First-principles data

We ran r2SCAN+rVV10 on Be2KBr3Cl2 (C2) and found that its density is 3.06 g/cm³ and its cohesive energy is 3.50 eV/atom.

When C15 Pd2Ca (Fd-3m) is calculated with r2SCAN meta-GGA, the width of the hyperbolic range of photon energy is 0.00 eV, the chroma C* is 9, the lightness L* is 80, the redness a* is 1, the yellowness b* is 9 and the least plasma energy over polarisations is 3.81 eV.